Calculated properties

RuCuAl4(100) surface [P21/m], 8.2 Å thick; PBEsol; vacuum work function 4.46 eV
TaAsCl [R3m], two-dimensional crystal, N = 2 layers; PBE+D3(BJ) (remark: doubtful); vacuum work function 4.95 eV
IrO2(110) surface [Pa-3], 6.9 Å thick; PBEsol; vacuum work function 5.28 eV
V2Cl3Br3, S substituting for Cl in a sheet, 8.33% S; PBE (remark: doubtful); vacuum work function 5.83 eV